First-principles data

According to r2SCAN+rVV10, an isolated Co adatom on a pseudomorphic Pd monolayer on Cu(111) (remark: a lower site may have been missed; the adatom is metastable, as it's lower once it enters or rearranges the surface; the adatom is partly embedded, or the surface buckles under it; the added element's arrangement is assumed) has an energy change on exchange with a surface atom of -0.550 eV.

According to r2SCAN+rVV10, a single tungsten adatom on Al(111) whose surface layer is a quarter Ta (remark: the adatom is metastable, as it's lower once it enters or rearranges the surface; the added element's arrangement is assumed) has an energy change on exchange with a surface atom of -2.748 eV.